DFT results

Calculations on a sheet of SnGeSSe (+2% uniaxial strain along a shortest lattice vector) with HSE06@PBE yield an electron affinity (EA) of 3.42 eV.

Calculations on an atomically thin sheet of BiSb₃Te₆ with PBEsol yield an electron affinity (EA) of 4.35 eV.

Calculations on an atomically thin sheet of ScBiS₃ with PBEsol yield an electron affinity (EA) of 4.48 eV.

With r2SCAN+SOC, we obtain for an atomically thin sheet of CdGeI₆ an electron affinity (EA) of 5.57 eV.

With PBE, we obtain for an atomically thin sheet of ZnCl₂ (zinc chloride) (strained -2% along both in-plane axes) an electron affinity (EA) of 3.17 eV.

Calculations on an atomically thin sheet of BiSnSbTe₄ (uniaxial strain εyy = +1%, y in-plane and ⊥ shortest lattice vector) with HSE06@PBE yield an electron affinity (EA) of 4.27 eV.

With LDA, we obtain for an atomically thin sheet of As (arsenic) (remark: doubtful: it relaxed to a cell whose proportions differ from the given one's by over 8%) an electron affinity (EA) of 3.77 eV.

Calculations on an atomically thin sheet of Bi₂Te₂Se (strained +2.4% along both in-plane axes) with r2SCAN+D3(BJ) yield an electron affinity (EA) of 4.84 eV.

Calculations on an atomically thin sheet of AlB₃N₂P₂ (strained +3% along both in-plane axes) with SCAN (remark: doubtful) yield an electron affinity (EA) of 3.54 eV.

With HSE06@PBE, we obtain for an atomically thin sheet of Bi₂Se₂Te (strained +2% along both in-plane axes) an electron affinity (EA) of 4.90 eV.

With WC, we obtain for a sheet of As2Te3 (+1.2% biaxial strain in its plane) an electron affinity (EA) of 4.24 eV.

With PBE+rVV10L, we obtain for a sheet of WMoS2Se2 (+1.6% biaxial strain in its plane) (remark: doubtful) an electron affinity (EA) of 3.99 eV.

With LDA, we obtain for a sheet of Sc2Ge2Se5 (+1% biaxial strain in its plane) an electron affinity (EA) of 5.20 eV.

With PBEsol, we obtain for a sheet of GaSe (-1.2% biaxial strain in its plane) an electron affinity (EA) of 3.54 eV.

With PBEsol, we obtain for an atomically thin sheet of Bi₃SbTe₆ an electron affinity (EA) of 4.45 eV.

Calculations on an atomically thin sheet of Ga₄TeSeS₂ (strained +2% along both in-plane axes) with PBEsol (remark: doubtful) yield an electron affinity (EA) of 4.50 eV.